Computed values

At the optB88-vdW//rev-vdW-DF2 level, *CH3NCH + *O → *CH3NC + *OH on Ni(111) (remark: not checked against measurements) shows a reaction energy (each species adsorbed separately) of -0.01 eV. According to PBE0-D3(BJ) on r2SCAN+rVV10 geometries, the reaction Y-O + NH3 → Y-NH2 + H-O of one molecule with one Y-O bond in Y2Si2O7 glass (one representative site: d(Y–O) = 2.3 Å, attacked Y neighbors 7 O, leaving O neighbors 1 Si + 3 Y, ∠Y–O–X = 98°, 105°, 129° from this bond) (remark: the same calculation in r2SCAN+rVV10 missed its lab check on reaction energies; a learned potential made the glass; other bonds change too; the search is unsure in glasses with a metal; the attacked bond doesn't fully break) has a reaction energy (from the free gas and the empty glass, negative if favourable) of 1.96 eV. At the r2SCAN+rVV10//rev-vdW-DF2 level, the reaction SiN(CH3)2* → N(CH3)2* + Si* on Ru/Si-terminated CsCl-type RuSi(110) precovered with 6.2 C per nm² (slab cell with a surface area of 0.97 nm²) (remark: not checked against measurements; the surface itself rearranges; the layer rearranges into a higher form than its reference, and a lower one may exist; an adsorbed state may be short-lived; may include a further rebuilding of the surface) shows a reaction energy (each species adsorbed separately) of -0.39 eV. According to PBE0-D3(BJ) on r2SCAN+rVV10 geometries, the reaction Si-O + H2S → Si-SH + H-O of one molecule with one Si-O bond in phosphosilicate glass (PSG) with P:Si = 1:8 (Si32P4O74 model) (lowest identified by screening such bonds) (remark: the same calculation in r2SCAN+rVV10 missed its lab check on reaction energies; the glass is a bond-switching model) has a reaction energy (from the free gas and the empty glass, negative if favourable) of 0.02 eV. At the PBE0-D3(BJ) on r2SCAN+rVV10 geometries level, the reaction Al-N + H2S → Al-SH + H-N of one molecule with one Al-N bond in amorphous AlN (mean over 3 typical bonds) (remark: the same calculation in r2SCAN+rVV10 missed its lab check on reaction energies; a learned potential made the glass; the search is unsure in glasses with a metal; many such bonds gave no path; at some sites the attacked bond doesn't fully break) shows a reaction energy (from the free gas and the empty glass, negative if favourable) of 3.17 eV. According to rev-vdW-DF2 on r2SCAN+rVV10 geometries, the reaction Si-O + NH3 → Si-NH2 + H-O of one molecule with one Si-O bond in TiSi2O6 glass (typical-bond average, N = 3) (remark: the same calculation in r2SCAN+rVV10 missed its lab check on reaction energies; a learned potential made the glass; the search is unsure in glasses with a metal; at some sites the attacked bond doesn't fully break; at some sites it includes a lasting rearrangement of the glass) has a reaction energy (from the free gas and the empty glass, negative if favourable) of 0.70 eV. According to rev-vdW-DF2, the reaction Ti(CH3CH(CH3)O)4* → Ti(CH3CH(CH3)O)3* + CH3CH(CH3)O* on Si/Ti-terminated C54-TiSi2(131) (axes a < b < c) (remark: this method puts whole depositions too far uphill) has a reaction energy (each species adsorbed separately) of -1.42 eV. According to HSE06-D3(BJ)//r2SCAN+rVV10, the etch step *Al + *OH + HCl(g) → *Al-Cl + H2O(g) (HCl turning OH into H2O) on hydroxylated α-Al2O3(1-102), with 4.1 terminal OH and 4.1 bridging OH per nm² (1.22 nm² cell) (remark: not checked against measurements) has a reaction energy (from the separated reactants to the separated products) of -0.13 eV, a reaction energy (from the separated reactants to the separated products, at the best site found) of -0.47 eV and a reaction energy (from the separated reactants to the adsorbed products, before desorption) of -1.71 eV. According to optB88-vdW//rev-vdW-DF2, the reaction Al(N(CH3)2)3* + ZrCpCl3* → Al(N(CH3)2)3Cl* + ZrCpCl2* on Al-terminated D023-ZrAl3(110) (remark: this method puts whole depositions too far uphill) has a reaction energy (each species adsorbed separately) of -0.15 eV. According to r2SCAN+rVV10, the etch step *AuF + *F → AuF2(g) (the Au is an adatom, and takes F from the terrace) on Au(111) with 0.9 F per nm² on its terrace (1.16 nm² cell) (remark: not checked against measurements; the open-shell product is less sure) has a reaction energy (to the separated products) of 2.49 eV and a desorption energy of the gaseous product of 2.94 eV. According to r2SCAN+rVV10, the reaction C(CH3)3* → H* + CH2C(CH3)2(g) (β-hydride elimination; the group's β H atom goes to a surface As atom that is two bonds from its site) at the two atoms of one dimer (As-C(CH3)3 and bare As) on otherwise clean GaAs(001)-c(4×4)β (the dimer is the middle one of its block, 1.28 nm² cell) (remark: not checked against measurements; other bonds change too) has a reaction energy (to the separated products) of 1.22 eV, a reaction energy (to the adsorbed products, before desorption) of 0.86 eV and a desorption energy of the gaseous product of 0.36 eV. At the r2SCAN+rVV10//rev-vdW-DF2 level, the dissociation of adsorbed HCOOH into adsorbed HCOO and H on CH2CHCH2-precovered Rh(211) (2.8 CH2CHCH2 per nm²) (slab cell with a surface area of 1.07 nm²) (remark: not checked against measurements; the slab's lower magnetic state isn't used) shows a reaction energy (each species adsorbed separately) of -0.96 eV. At the RPBE//rev-vdW-DF2 level, the Pt(111) surface step *Pt(acac)2 → *Pt(CH3C(O)CHC(CH2)O)(acac) + *H (acac: acetylacetonate) (remark: this method puts whole depositions too far uphill) shows a reaction energy (each species adsorbed separately) of 0.06 eV. At the r2SCAN+rVV10//rev-vdW-DF2 level, the reaction O2* → 2 O* on Hf/N-terminated HfN(100) (remark: not checked against measurements) shows a reaction energy (each species adsorbed separately) of -3.36 eV. According to rev-vdW-DF2, the reaction SiI* + H* → HI* + Si* on Si/Ti-terminated Ti5Si3(0001) (remark: not checked against measurements; the program warned about an electronic state) has a reaction energy (each species adsorbed separately) of 2.05 eV. According to HSE06-D3(BJ)//r2SCAN+rVV10, the etch step (*O)3SiCl + HF(g) + H2O(g) → (*O)2SiClF + *OH + H2O(g) (HF breaking the Si-O back bond, with H2O as the proton's relay) on α-cristobalite SiO2(101) with 4.9 Cl per nm² (1.63 nm² cell) (remark: not checked against measurements; the product is barely a minimum) has a reaction energy (from the separated reactants to the adsorbed products, before desorption) of 0.30 eV. At the RPBE//rev-vdW-DF2 level, the surface reaction SiH2Cl2* → SiHCl2* + H* over IrSi(011), Si-terminated, axes b < a < c, with a preadsorbed Ir density of 19.1 per nm² (slab cell with a surface area of 1.57 nm²) (remark: not checked against measurements; the surface itself rearranges; it may split as it lands; an adsorbed state may be short-lived) shows a reaction energy (each species adsorbed separately) of -1.83 eV. At the rev-vdW-DF2//r2SCAN+rVV10 level, the reaction N-Zr(NEtMe)3* + N2H4 → N-Zr(NEtMe)2(NHNH2)* + HNEtMe (co-reactant's ligand exchange; following N-H* + Zr(NEtMe)4 → N-Zr(NEtMe)3* + HNEtMe; the grafted Zr is bonded to one NH and one NH2 of the surface) on β-Si3N4(0001) terminated with 6.0 NH2 and 6.0 NH groups per nm² (A_cell = 1.50 nm²) (remark: not checked against measurements) shows a reaction energy (from the separated reactants to the separated products) of 0.28 eV, a reaction energy (from the separated reactants to the separated products, at the best site found) of -0.42 eV, a reaction energy (from the separated reactants to the adsorbed products, before desorption) of 0.17 eV and a desorption energy of the gaseous product of 0.11 eV. At the r2SCAN+rVV10//rev-vdW-DF2 level, the reaction AlH2(acac)* → AlH(acac)* + H* on Al-terminated NiAl(100) (acac: acetylacetonate) (remark: this method puts whole depositions too far uphill; a bond is so stretched that an adsorbate may be little more than its pieces) shows a reaction energy (each species adsorbed separately) of 0.05 eV. At the rev-vdW-DF2 level, the conversion of cyclo[CH2CH2CH2CH2CH2]* to cyclo[CH2CH2CH2CH2CH]* plus H* on the (210)-oriented, Si-terminated HfSi slab (axes b < c < a) (remark: not checked against measurements) shows a reaction energy (each species adsorbed separately) of 0.49 eV. According to r2SCAN+rVV10, the reaction SiHCl2* → SiCl2* + H* (decomposition of an adsorbed fragment; the group's H moves to a surface Ge atom that is two bonds from its site, and its Si atom bonds to a surface Ge atom that is two bonds from its site) at the two atoms of one dimer (Ge-SiHCl2 and Ge-H) on otherwise adsorbate-free Ge(001)-(2×1) (in-plane supercell area 2.56 nm²) (remark: not checked against measurements; a state with two lone dangling bonds may have a lower, spin-polarized form) has a reaction energy of -0.02 eV. At the rev-vdW-DF2 on r2SCAN+rVV10 geometries level, the reaction Si-H + HBr → Si-Br + H2 of one molecule with one Si-H bond in hydrogenated amorphous silicon, with 10% H (modelled as H12Si108) (at one 1.5 Å bond picked for a low product, with the attacked Si bonded to 1 H and 3 Si, and the leaving H to 1 Si) (remark: the same calculation in r2SCAN+rVV10 missed its lab check on reaction energies; a learned potential made the glass; some cells of the glass have a lower form) shows a reaction energy (from the free gas and the empty glass, with the by-product removed to the gas, negative if favourable) of -1.04 eV. At the rev-vdW-DF2 on r2SCAN+rVV10 geometries level, the reaction Ta-N + HCl → Ta-Cl + H-N of one molecule with one Ta-N bond in amorphous Ta3N5 (at one 1.89 Å bond picked for a low transition state, with the attacked Ta bonded to 5 N, and the leaving N to 3 Ta at angles of 93° and 172° to the bond) (remark: the same calculation in r2SCAN+rVV10 missed its lab check on reaction energies; a learned potential made the glass; other bonds change too; the search is unsure in glasses with a metal; the molecule splits at another bond first; the attacked bond doesn't fully break) shows a reaction energy (from the free gas and the empty glass, negative if favourable) of 0.11 eV. According to optB88-vdW//rev-vdW-DF2, the reaction Al(CH3)3* → Al(CH3)2* + CH3* on Al/Sc-terminated Al3Sc(111) precovered with 10.3 Sc per nm² (1.16 nm² cell) (remark: this method puts whole depositions too far uphill; the surface itself rearranges; the program warned about an electronic state) has a reaction energy (each species adsorbed separately) of -0.15 eV.